crystal; space group; system; theory; density of states within about 0.2 eV of the Fermi energy [states/eV per atom]
AuAg₄Zn₄(110); I4/mmm; 6.2 Å film; AM05; 0.345